Cs3NpO2Cl4(100) in C2/c, terminated by a half layer of Cs over Cl by r2SCAN+rVV10 => sphere-integrated magnetisation of the outermost neptunium atoms 1.53 μ_B